First-principles data

[DFT (PBEsol)] Sr3ReO6 (strontium rhenium oxide) in I4/m: V/N = 14.4 Å^3/atom
[DFT (r2SCAN)] Hf2NiC in Cmcm: V/N = 14.4 Å^3/atom
[MACE-MPA-0 (machine-learned potential)] Ta-Mo compound Ta5Mo2 in I4/mmm: V/N = 17.5 Å^3/atom
[SevenNet-l3i5 (machine-learned potential)] BST 50/50 (BaSrTi2O6) in R3m: V/N = 13.0 Å^3/atom